DFT results

When the junction between Al0.75In0.25N and GaN, strained to GaN (10−10) is calculated with HSE06 + spin-orbit coupling (remark: this method failed a lab check: barrier for holes), the valence band offset ΔEv (positive if lower in the second layer) is -0.286 eV.
When β-Al0.25Ga1.75O3/β-Al0.75Ga1.25O3 on β-Al0.25Ga1.75O3(010) is calculated with a dielectric-dependent hybrid + spin-orbit coupling (remark: this method failed a lab check: barrier for holes), the valence band offset ΔEv (positive if lower in the second layer) is 0.00352 eV.
We ran HSE06 + spin-orbit coupling on the junction between Ga0.8125In0.1875N and GaN, strained to Al0.1875Ga0.8125N (0001) (remark: this method failed a lab check: barrier for holes) and found that its valence band offset ΔEv (positive if lower in the second layer) is 0.303 eV.
When the junction between AlP0.125As0.875 and Ge, strained to ZnSe0.9375Te0.0625 (110) is calculated with HSE06 + spin-orbit coupling, the valence band offset ΔEv (positive if lower in the second layer) is -1.30 eV, the calculated band gap of the first layer is 1.97 eV and the calculated band gap of the second layer is 0.641 eV.